Simulation summary

We ran WC on CdAlInO4 in Imma, #74 (remark: doubtful: it includes the strain energy of another functional's geometry) and found that its CdIn2O4–CdAl2O4 mixing energy (Fd-3m endmembers as reference) is 31.73 meV/atom.
When ordered CdAl0.5In1.5O4 in R-3m, #166 is calculated with WC (remark: doubtful: it includes the strain energy of another functional's geometry), the CdIn2O4–CdAl2O4 mixing energy (Fd-3m endmembers as reference) is 27.52 meV/atom.